DFT (PBE) predicts that Al<sub>6</sub>As<sub>4</sub>SbP (Cm, monoclinic) has a hole effective mass (harmonic mean over directions) of 0.239 m_0, a shear modulus (VRH average) of 38.53 GPa, an E<sub>Hill</sub> of 96.71 GPa, a frequency of the highest optical mode at Γ in the computed cell of 388.2 cm-1 and an E<sub>mix</sub> (ref. Al<sub>3</sub>As<sub>2</sub>Sb and Al<sub>3</sub>As<sub>2</sub>P, both Imm2) of 9.679 meV/atom. DFT (PBEsol) predicts that a (10-10)-oriented ordered Li<sub>3</sub>Sb<sub>0.5</sub>As<sub>0.5</sub> surface (R-3m, rhombohedral) (thickness t = 3.9 Å) has an average nearest-neighbor distance of 2.494 angstrom, a slab thickness between the outermost nuclei of 5.830 angstrom and a minimum nearest-neighbour distance of 2.400 angstrom. DFT (PBEsol) gives ordered ZnSn<sub>0.5</sub>Si<sub>0.5</sub>O<sub>3</sub> (R3, rhombohedral) a cell volume per atom of 10.2 Å³/atom. DFT (PBE) gives Sc<sub>3</sub>BTl (Pm-3m, cubic) (remark: doubtful) a near-Fermi-level density of states (DOS, window half-width ≈ 0.4 eV) of 0.785 states/eV per atom. MACE-MPA-0 (machine-learned potential) predicts that a neutral Al interstitial in zinc-blende AlAs (F-43m) (32-atom cell, As-rich) has a defect formation enthalpy ΔH<sub>f</sub> of 2.88 eV. DFT (PBEsol) predicts that a neutral missing nitrogen atom in AlN (supercell of 48 atoms, under nitrogen-rich conditions) has a defect formation enthalpy ΔH<sub>f</sub> of 6.08 eV. DFT (PBE) predicts that a (1 1 0)-oriented Fe<sub>2</sub>CoPd surface (P4/mmm, tetragonal) (thickness t = 5.8 Å) has a net spin moment of 1.99 Bohr magnetons per atom. MACE-MPA-0 (machine-learned potential) gives the (110) surface of ScNbGa2 (P4/mmm) (4.1 Å film) a γ<sub>surf</sub> of 1.16 J m⁻². r2SCAN meta-GGA gives a tellurium atom occupying an iodine lattice site in CsBa<sub>2</sub>PI<sub>2</sub> (P-6m2, hexagonal) (sublattice concentration 1/8) a total spin moment per cell of 1.001 μ_B and a largest local spin magnetic moment μ<sub>spin</sub> of 0.196 μ_B. PET-OMat-S (machine-learned potential) gives a neutral C vacancy (site 1 of 2) in Hf6ZrTiC2N6 (Pm) (32-atom cell, from the pure elements) a defect formation enthalpy ΔH<sub>f</sub> of 2.05 eV. DFT (PBE) gives Sr<sub>2</sub>TiRuO<sub>6</sub> (I4/m, tetragonal) a mass per unit volume of 5.673 g/cm^3, an average nearest-neighbor distance of 2.111 angstrom, a unit-cell edge length a of 5.573 angstrom, a cell length c of 7.919 angstrom, an average distance from Ru to its 6 nearest neighbors of 1.989 angstrom and an average distance from Ti to its 6 nearest neighbors of 1.968 angstrom. DFT (PBE) predicts that a neutral missing silicon atom in pyrite-type SiAs<sub>2</sub> (24-site supercell) has a mean radial shift ⟨Δr⟩ of the defect's first neighbours (negative if inward) of -0.114 angstrom and a largest displacement magnitude among host-lattice atoms of 0.124 angstrom.